First-principles data

[optB88-vdW] BaAg2 (P6/mmm), (11-20) surface, 9.6 Å film (remark: doubtful): DOS within ~0.2 eV of EF = 0.486 states/eV per atom
[HSE06] niobium oxide Nb₂O₃ (C2/c): DOS within ~0.2 eV of EF = 0.143 states/eV per atom
[HSE06] hafnium zirconium carbide Hf₂ZrC₃ (I4/mmm), (110)-oriented surface, 9.3 Å thin film: DOS within ~0.2 eV of EF = 0.111 states/eV per atom
[HISS] Pt₂AuCu intermetallic (R3̄m): DOS within ~0.2 eV of EF = 0.309 states/eV per atom, average Fermi velocity = 10.74 10⁵ m/s